Calculated properties

| crystal | symmetry | case | method | remark | result |
|---|---|---|---|---|---|
| TiVO4 | Cmmm, no. 65 | -2.4% biaxial strain in the (100) plane | PET-OMat-S (machine-learned potential) | - | strain-induced change in total energy 21.95 meV per atom; mean in-plane stress σ∥ (positive = tensile) -14.69 GPa |
| t-Se | - | +2% biaxial strain in the (0001) plane, other dimensions held | DFT-LDA | - | strain-induced change in total energy 2.437 meV per atom; mean in-plane stress σ∥ (positive = tensile) 1.164 GPa |
| GaBNP | P-6m2, no. 187 | +2.4% biaxial strain in the (0001) plane, other dimensions held | RPBE+D3 | - | strain-induced change in total energy 28.80 meV per atom; mean in-plane stress σ∥ (positive = tensile) 11.89 GPa |
| Ta2W3MoN6 | P3m1, no. 156 | +3% biaxial strain in the (11-20) plane, other dimensions held | PET-OMat-S (machine-learned potential) | - | strain-induced change in total energy 41.60 meV per atom; mean in-plane stress σ∥ (positive = tensile) 16.98 GPa |
| MgPb2S2Se | Imm2, no. 44 | +1% biaxial strain in the (100) plane | GGA-PBE | - | strain-induced change in total energy 1.408 meV per atom; mean in-plane stress σ∥ (positive = tensile) 0.982 GPa |
| SnCd2Se3 | I4/mmm, no. 139 | +2.4% biaxial strain in the (100) plane, other dimensions held | GGA-PBE | doubtful | strain-induced change in total energy 9.933 meV per atom |
| willemite-II Si3N4 | - | -3% biaxial strain in the (110) plane | GGA-PBEsol | - | strain-induced change in total energy 32.02 meV per atom; mean in-plane stress σ∥ (positive = tensile) -18.37 GPa |
| PdNi3 | Cmmm | +1% uniaxial strain along [001] | MEAM (force field) | - | strain-induced change in total energy 0.751 meV per atom; uniaxial stress σ (positive in tension) 1.939 GPa |